Calculated properties

crystal; symmetry; system; functional; remark; bulk resistivity at room temperature [uOhm cm]; measured
HfTiCN; Pmn21; -; r²SCAN; -; 26.9; -
HfMgAl2; P4/mmm; -; GGA-PBEsol; -; 7.4; -
W2V3C5; P-6m2; -; r²SCAN; doubtful; 112.2; -
HfZr4WN6; P3m1; -; GGA-PBEsol; doubtful; 86.7; -
CaIn2Sn2; P-3m1; -; r²SCAN; -; 57.5; -
ZrTiSi2; Amm2; -; GGA-PBEsol; -; 14.3; -
D022 TaNi3; -; -; r²SCAN; -; 9.6; -
WCu2Ag; P4/mmm; on the lattice of WPd2Ag; GGA-PBEsol; -; 16.3; -
Zr2AlSb3; P-4m2; -; r²SCAN; -; 30.9; -
NbIrP; P-62m; -; GGA-PBEsol; doubtful; 194.7; -
BaRu2SiP; I4mm; -; r²SCAN; -; 20.0; -
Ta3Nb2Zn; P4/mmm; -; GGA-PBEsol; -; 24.4; -
yttrium dialuminide (YAl2); P63/mmc; -; r²SCAN; -; 25.9; -
Be5Sc; P6/mmm; -; r²SCAN; -; 9.7; -
ZrNbW2C2; Pm; -; r²SCAN; -; 31.4; -
V3NbRu2; P4/mmm; -; r²SCAN; -; 47.0; -
Nb5MoCN5; P3m1; -; GGA-PBEsol; doubtful; 27.9; -
LaRh2PtB; P4/mmm; -; GGA-PBEsol; -; 17.7; -
Sc2RuCo; P4/mmm; -; GGA-PBEsol; -; 5.7; -
BaIrNiAg; R3m; -; GGA-PBEsol; -; 20.5; -
Hf2Zn2Sn; Cmmm; -; GGA-PBEsol; -; 30.6; -
LaHf2Zn; P4/mmm; -; r²SCAN; -; 45.3; -
ScAgGaSn; Pmmm; -; r²SCAN; -; 14.9; -
HfNb2TiN2; Pm; -; r²SCAN; -; 43.0; -
Ti3Cu2Al; P4/mmm; -; GGA-PBEsol; -; 28.7; -
Hf4AgC2S; P-6m2; -; GGA-PBEsol; -; 44.2; -
LaY4Cu; P4/mmm; -; GGA-PBEsol; -; 94.5; -
hexagonal close-packed titanium; -; -; GGA-PBEsol; doubtful; 56.2; resistivity 42 μΩ cm (α, hcp, 293 K)
HfCo2Si2; I4/mmm; -; r²SCAN; -; 12.3; -
ZrTi4C5; I4/m; -; GGA-PBEsol; -; 16.2; -
TiNbGe2Si2; C2; -; r²SCAN; -; 14.6; -
ScMo2B4; Immm; -; r²SCAN; -; 18.5; -